MgZn3SeTe3 (space group Pmm2) by LDA => calculated largest gap near E$_{F}$ 1.103 eV, calculated energy separation between the highest filled and lowest empty states 1.103 eV